We ran r2SCAN+D4 on rock salt zinc oxide ([111] axis strained uniaxially by -0.5%) and found that its lowest ω_opt(Γ) (< 0 if imaginary) is 248.0 1/cm, its ⟨ε∞⟩ is 4.735, its directionally averaged long-wavelength refractive index is 2.176 and its extraordinary minus ordinary refractive index is -0.005. In the lab, unstrained ZnO (P63mc) shows an electronic permittivity of 3.7. In the lab, unstrained ZnO (zincite, P63mc) shows a refractive index of 2.013 (at 589 nm) and a size of the birefringence of 0.016 (at 589 nm, natural crystal, 99.63% ZnO).

When Ir2Ni [P-3m1, No. 164] ([11-20] axis strained uniaxially by -2%) is calculated with PBEsol, the lowest ω_opt(Γ) (< 0 if imaginary) is 98.00 1/cm.

We ran PBEsol on Ba2N (dibarium nitride) [P4/nmm, No. 129] and found that its lowest ω_opt(Γ) (< 0 if imaginary) is 22.79 1/cm.

When V4SiTe8 [F-43m] is calculated with SevenNet-l3i5 (machine-learned potential), the lowest ω_opt(Γ) (< 0 if imaginary) is 51.94 1/cm.

When 3R-molybdenum disulphide [R3m, No. 160] (uniaxially strained by +3% along [11-20], zero transverse strain) is calculated with rev-vdW-DF2, the lowest ω_opt(Γ) (< 0 if imaginary) is 274.1 1/cm.

When BeHg2ZnTe4 [Pmm2, No. 25] is calculated with MACE-MPA-0 (machine-learned potential), the lowest ω_opt(Γ) (< 0 if imaginary) is 27.22 1/cm.

We ran PBEsol on AlY2Sc [P4/mmm] and found that its lowest ω_opt(Γ) (< 0 if imaginary) is 99.49 1/cm.

We ran PBEsol on HfZrSnN [P-6m2, No. 187] and found that its lowest ω_opt(Γ) (< 0 if imaginary) is 59.46 1/cm, its ab-plane electron-phonon resistivity at 300 K is 12.26 μΩ cm, its c-axis electron-phonon resistivity at 300 K is 43.89 μΩ cm, its λ is 0.419 and its mean free path le of conduction electrons at 300 K is 7.989 nm.

When CdGaAsSe [R3m, No. 160] (cell parameters taken from CdInAsSe) is calculated with PBEsol, the lowest ω_opt(Γ) (< 0 if imaginary) is 49.59 1/cm.

We ran PET-MAD-S 1.6 (machine-learned potential) on RaAuSeF [P4/nmm, No. 129] (-1.5% biaxial (110) strain at constant perpendicular cell length) and found that its lowest ω_opt(Γ) (< 0 if imaginary) is -46.79 1/cm.

When CaZnO2 [P4/mmm, No. 123] is calculated with MACE-MPA-0 (machine-learned potential), the lowest ω_opt(Γ) (< 0 if imaginary) is -132.1 1/cm.

When MgZr3N [Pmmm, No. 47] ((100) in-plane biaxial strain of -3.6%) is calculated with PBEsol, the lowest ω_opt(Γ) (< 0 if imaginary) is 145.4 1/cm.

When Cd3MgS2Te2 [P3m1, No. 156] (P = 6 GPa) is calculated with r²SCAN, the lowest ω_opt(Γ) (< 0 if imaginary) is 14.26 1/cm.

We ran PET-OMat-S (machine-learned potential) on MoCoRh5Pb [Pmmm] (on the lattice of MoCoRh5Ga) and found that its lowest ω_opt(Γ) (< 0 if imaginary) is 113.9 1/cm.

When TiPt2S3Se3 [P3m1] is calculated with rVV10, the lowest ω_opt(Γ) (< 0 if imaginary) is 22.86 1/cm.

When VW [Fd-3m, No. 227] ((111) in-plane biaxial strain of +0.75%) is calculated with r²SCAN, the lowest ω_opt(Γ) (< 0 if imaginary) is 189.8 1/cm.

We ran HSE06 on Al2InP3 [P6322, No. 182] ((10-10) in-plane biaxial strain of -3.6%) (remark: doubtful) and found that its lowest ω_opt(Γ) (< 0 if imaginary) is -70.94 1/cm.

When Ta5Mo [C2/m, No. 12] (cell parameters taken from V5Mo) is calculated with r²SCAN, the lowest ω_opt(Γ) (< 0 if imaginary) is 140.7 1/cm.

When TlZnRhI6 [P312, No. 149] is calculated with HSE06, the lowest ω_opt(Γ) (< 0 if imaginary) is 20.26 1/cm.

When AlLa3Y2 [P4/mmm, No. 123] is calculated with SevenNet-0 (machine-learned potential), the lowest ω_opt(Γ) (< 0 if imaginary) is 22.06 1/cm.

We ran r2SCAN+D3(BJ) on gamma-InSe [R3m] (+2.4% biaxial strain in the (0001) plane) and found that its lowest ω_opt(Γ) (< 0 if imaginary) is 40.92 1/cm.

We ran LDA on Sn2PbSi [C2, No. 5] and found that its lowest ω_opt(Γ) (< 0 if imaginary) is 38.63 1/cm.

We ran HSE06 on stannite-type CuMn2InSe4 [I-42m, No. 121] ((001) in-plane biaxial strain of -1.5%) and found that its lowest ω_opt(Γ) (< 0 if imaginary) is 58.48 1/cm.

When HfNb2Si2C5 [R3m, No. 160] is calculated with PBEsol, the lowest ω_opt(Γ) (< 0 if imaginary) is 36.42 1/cm.